Simulation summary

Compound  System  Theory  Remark  d(Si–N) to the closest N atom [Å]  Radial force constant of the shortest Si–N pair [eV/Å²]  Distance from Si to each of its 2nd to 3rd closest N neighbors [Å]  Radial force constant kr between Si and each of the 2nd to 3rd closest neighbouring N atoms [eV/Å²]  Si–N distance (4th nearest N atom) [Å]  Bond-stretching force constant k between Si and its 4th closest N atom [eV/Å²]
zinc-blende boron nitride  point defect Si_i, q = +2  DFT-HSE06  from a small supercell, whose images affect the defect strongly  1.67  25.9  1.68  24.5  1.71  20.2